{"formula": "bare Ru(0001)", "case": "surface Ru atom (bonded to 9 Ru, and to C of the adsorbate; 0.1 Å above the adsorbate-free surface's top heavy atom; one of 2 alike) beside intact adsorbed CH2, coverage 0.99 per nm²", "xc": "r2SCAN ΔSCF on r2SCAN+rVV10 geometries", "ruthenium 3d5/2 electron binding energy below the Fermi level after calibration against a single experimental peak [eV]": 279.76, "Ru 3d5/2 binding energy shift relative to the substrate peak [eV]": -0.24, "Ru 3d5/2 BE shift from the substrate line (initial-state part only) [eV]": -0.18, "ΔBE_final(Ru 3d5/2) vs. substrate peak [eV]": -0.06}